Computed values

When the rhenium molybdenum oxide Re₂MoO₉ (Cmmm) is calculated with MS2 (remark: doubtful), the DOS within ~0.4 eV of EF is 0.287 states/eV per atom.
When the lead cobalt zinc sulfide Pb₂CoZnS₄ (P4/mmm) is calculated with DFT-PBEsol, the cell parameter a is 4.433 Å, the lattice parameter c is 9.810 Å, the volumetric mass density is 5.746 g/cm³, the mean nearest-neighbour distance is 2.363 Å, the minimum first-shell distance around Zn is 2.128 Å and the d_max from Zn to its first coordination shell is 2.128 Å.